compound  symmetry  system  functional  remark  result
CaPd2Sn  P6_3/mmc  neutral vacant palladium site, supercell size: 32 atoms  r2SCAN  -  D(E) averaged from about 0.4 eV below to about 0.4 eV above EF 0.482 states/eV per atom
lanthanum polonide  Fm-3m  -  r2SCAN  -  D(E) averaged from about 0.4 eV below to about 0.4 eV above EF 0.738 states/eV per atom
GaSn2Bi  I-42d  -  LDA  -  D(E) averaged from about 0.4 eV below to about 0.4 eV above EF 0.186 states/eV per atom
anti-CdI2-type dititanium oxide  -  tungsten on the titanium site, sublattice concentration 1/18  GFN1-xTB (tight binding)  -  D(E) averaged from about 0.4 eV below to about 0.4 eV above EF 2.550 states/eV per atom
LaAg4Zn  F-43m  Sr substituting for La, 1 in 4  HSEsol  -  D(E) averaged from about 0.4 eV below to about 0.4 eV above EF 0.402 states/eV per atom
Ta2Ti3WMo10  Pmmm  -  r2SCAN  -  D(E) averaged from about 0.4 eV below to about 0.4 eV above EF 0.813 states/eV per atom; ΔH_mix relative to TaW2Mo5 (P42/mmc) and TaTi2Mo5 (P42/mmc) -26.63 meV/atom
CaY2Ag6  P6/mmm  neutral vacant yttrium site, supercell size: 27 atoms  r2SCAN+D3(BJ)-ATM  -  D(E) averaged from about 0.4 eV below to about 0.4 eV above EF 0.513 states/eV per atom
PtRh4  I4/m  -  r2SCAN  -  D(E) averaged from about 0.4 eV below to about 0.4 eV above EF 1.425 states/eV per atom
Sr2AgGa4Ge3  C222  indium on the gallium site (site 2 of 3), sublattice concentration 1/12  LDA  -  D(E) averaged from about 0.4 eV below to about 0.4 eV above EF 0.321 states/eV per atom
NbMnRuIr  F-43m  -  HSE06  -  D(E) averaged from about 0.4 eV below to about 0.4 eV above EF 0.124 states/eV per atom; spin polarization near the Fermi level 12.46 %; largest atomic spin magnetic moment 4.288 Bohr magnetons
KCu4S3  P4/mmm  Ba substituting for K, 1 in 4  BLYP  -  D(E) averaged from about 0.4 eV below to about 0.4 eV above EF 0.427 states/eV per atom
LaPdP  P6_3/mmc  silver on the palladium site, sublattice concentration 1/8  r2SCAN  doubtful  D(E) averaged from about 0.4 eV below to about 0.4 eV above EF 0.501 states/eV per atom